compound  symmetry  system  functional  remark  calculated band gap [eV]  experiment
tetragonal ordered Ga0.2Al0.8P  I-4  +1% biaxial strain in the (110) plane, other dimensions held  PBEsol+SOC  -  1.44  -
monoclinic MoCrV10  C2/m  -  DFT (PBEsol)  doubtful: it relaxed to a cell whose proportions differ from the given one's by over 8%  0.00  -
triclinic SnCdCuAgSeS3  P1  +3% biaxial strain in the (010) plane  HSE06 hybrid DFT  -  1.00  -
InGaS2Se  Cm  -  HSE06 hybrid DFT  -  1.34  -
orthorhombic YLaO3  -  +2.4% biaxial strain in the (001) plane, other dimensions held  evGW0@PBEsol  -  7.73  -
tetragonal ordered ZnS0.5Se0.5  P-4m2  -  WC  -  1.53  -
ZrTiTe4  P2/m  +5.4% shear strain between [010] and [100]  HSE06+D3(BJ)  -  0.00  -
zinc-blende SiGe  F-43m  -  HSE03  -  0.97  Si0.5Ge0.5 (alloy, amorphous): optical gap = 1.43 eV (film, hydrogenated a-Si,Ge:H, about 50 at.% Ge, magnetron sputtered, Tauc plot)
Ga2Al3P3As2  R3m  -  HSE06 hybrid DFT  -  1.87  -
rhombohedral HfSc2ZnO6  R-3  -  DD-PBE0+SOC  -  6.72  -
Al2GeTe  I-42d  -  DD-PBE0  -  1.54  -
cubic BiRhNb  F-43m  -  HISS  -  0.00  -